Calculated properties

## Ca2YScS4 (P2/m)
r2SCAN results
optical dielectric constant (real part, 633 nm): -0.92
dielectric loss factor ε″ at 633 nm wavelength: 2.1

## La4Ni3C5 (C2/m)
r2SCAN results
optical dielectric constant (real part, 633 nm): 0.37
dielectric loss factor ε″ at 633 nm wavelength: 14

## Mg3Ag4Al2 (C2/m)
r2SCAN results
optical dielectric constant (real part, 633 nm): -14
dielectric loss factor ε″ at 633 nm wavelength: 22

## Li3SmBi2 (P-3m1)
r2SCAN results
optical dielectric constant (real part, 633 nm): 8.8
dielectric loss factor ε″ at 633 nm wavelength: 16

## La2Pd4CuP3 (P-4m2)
r2SCAN results
optical dielectric constant (real part, 633 nm): 1.9
dielectric loss factor ε″ at 633 nm wavelength: 13

## AuSbSe (Cm)
r2SCAN+rVV10 results
optical dielectric constant (real part, 633 nm): 2.5
dielectric loss factor ε″ at 633 nm wavelength: 24

## Sr2Ir2InSn3 (Cm)
r2SCAN results
optical dielectric constant (real part, 633 nm): -0.69
dielectric loss factor ε″ at 633 nm wavelength: 13

## HfCo4Ir (F-43m)
r2SCAN results
optical dielectric constant (real part, 633 nm): -5.3
dielectric loss factor ε″ at 633 nm wavelength: 20

## Sc6Ni2Pd (Immm)
r2SCAN results
optical dielectric constant (real part, 633 nm): -1.5
dielectric loss factor ε″ at 633 nm wavelength: 20

## AgSc2InTe4 (Cmcm)
r2SCAN+rVV10 results
optical dielectric constant (real part, 633 nm): 18
dielectric loss factor ε″ at 633 nm wavelength: 17

## Ni2NbAl (Fm-3m)
r2SCAN results
optical dielectric constant (real part, 633 nm): 9.5
dielectric loss factor ε″ at 633 nm wavelength: 16

## Sr3PdAl3Si2 (P-62m)
r2SCAN results
optical dielectric constant (real part, 633 nm): 4.0
dielectric loss factor ε″ at 633 nm wavelength: 26

## CaPt4Zn8 (I4/mmm)
r2SCAN results
optical dielectric constant (real part, 633 nm): -12
dielectric loss factor ε″ at 633 nm wavelength: 7.9

## La4Ru2In5 (P2/m)
r2SCAN results
optical dielectric constant (real part, 633 nm): -6.5
dielectric loss factor ε″ at 633 nm wavelength: 18

## CaMgPd2Ge2 (P-3m1)
r2SCAN results
optical dielectric constant (real part, 633 nm): -8.1
dielectric loss factor ε″ at 633 nm wavelength: 12

## Zn3GaAl (P63mc)
r2SCAN results
optical dielectric constant (real part, 633 nm): -53
dielectric loss factor ε″ at 633 nm wavelength: 19

## VCoAs (F-43m)
r2SCAN results
optical dielectric constant (real part, 633 nm): 19
dielectric loss factor ε″ at 633 nm wavelength: 15

## MgTiZn6 (P4/mmm)
r2SCAN results
optical dielectric constant (real part, 633 nm): 0.22
dielectric loss factor ε″ at 633 nm wavelength: 25

## Ti2Ta2Mo3 (C2/m)
r2SCAN results
optical dielectric constant (real part, 633 nm): -2.5
dielectric loss factor ε″ at 633 nm wavelength: 23

## Zr2MoIr (P4/mmm)
r2SCAN results
optical dielectric constant (real part, 633 nm): 3.8
dielectric loss factor ε″ at 633 nm wavelength: 23

## La3RhIn5 (P-62m)
r2SCAN results
optical dielectric constant (real part, 633 nm): 0.29
dielectric loss factor ε″ at 633 nm wavelength: 23

## SrPt4Bi12 (Im-3)
r2SCAN+rVV10 results
optical dielectric constant (real part, 633 nm): -6.4
dielectric loss factor ε″ at 633 nm wavelength: 24

## Sc2ZnSn2 (P4/mbm)
r2SCAN results
optical dielectric constant (real part, 633 nm): 5.6
dielectric loss factor ε″ at 633 nm wavelength: 26

## NbCo4Au (F-43m)
r2SCAN results
optical dielectric constant (real part, 633 nm): -2.6
dielectric loss factor ε″ at 633 nm wavelength: 25